First-principles data

Formula & Symmetry & System & experiment & Theory & Remark & Formation energy [eV per atom] \\
\hline
V$_3$NbTe$_8$ & #166 & - & - & BEEF-vdW & doubtful: it includes the strain energy of another functional's geometry & -0.3 \\
ordered Sr$_{0.5}$Ca$_{0.5}$Mg$_2$O$_3$ & #12 & - & - & PBEsol & - & -2.8 \\
BiScPbSrO$_6$ & #146 & - & - & r²SCAN & - & -2.3 \\
Ga$_4$Ti$_8$CN$_3$ & #164 & - & - & LAK & doubtful: it includes the strain energy of another functional's geometry & -1.1 \\
Bi$_2$Y$_3$S & #164 & - & - & r2SCAN-L & doubtful: it includes the strain energy of another functional's geometry & -1.3 \\
Au$_6$NiPd & #139 & - & - & HSE06 & doubtful: it includes the strain energy of another functional's geometry & 0.0 \\
Si$_2$AsNO & #4 & - & - & LDA & - & -1.2 \\
Ir$_4$Sb$_3$AsS$_4$ & #146 & - & - & PBEsol & - & -0.6 \\
Sn$_4$CuAu$_2$ & #12 & - & - & GAM & doubtful: it includes the strain energy of another functional's geometry & 0.1 \\
ThSrBr$_6$ & #51 & 2D slab, layer count 1 & - & r2SCAN+D3(BJ) & - & -2.3 \\
MgLaAg2 & P63/mmc & - & - & PET-OMat-S (machine-learned potential) & - & -0.3 \\
hexagonal SnNi$_3$ & - & - & formation enthalpy = -99.6 kJ/mol (LT, 298 K, nominal composition Ni0.74Sn0.26, tin solution calorimetry) & r²SCAN & - & -0.1 \\